Computed values

HCO(ads) → CO(ads) + H(ads) on the Ru(10-11) surface by harmonic transition-state theory on rev-vdW-DF2 (remark: this method missed its lab check on barriers) => log10(k1/s⁻¹), forward step, T = 200 °C 9.0, log10(k1/s⁻¹), forward step, T = 300 °C 9.8, log10(k1/s⁻¹), forward step, T = 400 °C 10.4, 300 °C reverse rate constant per site at unit coverages, log10(k/s⁻¹) 2.1